Simulation summary

| Formula | Space group | Method | V/N [Å³ per atom] |
|---|---|---|---|
| Ti3C2 | C2/m | DFT (r2SCAN) | 12.1 |
| SrW2O7 | P1 | DFT (r2SCAN) | 14.6 |
| Zr2Mn3Ga | R-3m | DFT (r2SCAN) | 16.8 |
| SrMn3O4 | P63mc | r2SCAN+U | 15.0 |
| CuFe5N4 | Pmm2 | DFT (r2SCAN) | 11.1 |
| Li2Cu2O3 | Ama2 | DFT (r2SCAN) | 9.6 |
| BiCuVO6 | P21/m | r2SCAN+rVV10 | 12.7 |
| ordered Hg0.5Zn0.5As2 | P1 | r2SCAN+rVV10 | 24.9 |
| Zn2CrS4 | P1 | r2SCAN+rVV10 | 18.7 |
| Ag4NiTe4 | P-3m1 | r2SCAN+rVV10 | 25.4 |
| Li2MoTe3 | Cm | DFT (r2SCAN) | 24.0 |
| VCu | Cmmm | DFT (r2SCAN) | 12.4 |
| Ba2Sm2Zn2MnFeO10 | P-4m2 | DFT (r2SCAN) | 13.1 |
| W4CrCo6Si | R-3m | DFT (PBEsol) | 11.8 |
| LaTiVO6 | P-1 | DFT (r2SCAN) | 13.6 |
| CoMo3Te4 | P-1 | r2SCAN+rVV10 | 23.5 |